ordered Sr0.5Ca0.5Te0.5Se0.5 (space group #160)
functional: r2SCAN+rVV10
mean Bader charge (Sr): 1.48 e
mean Bader charge (Ca): 1.50 e
mean Bader charge (Te): -1.46 e
mean Bader charge (Se): -1.52 e

AlZnHf6 (space group #123)
functional: r2SCAN meta-GGA
mean Bader charge (Hf): 0.35 e
mean Bader charge (Zn): -1.18 e
mean Bader charge (Al): -0.94 e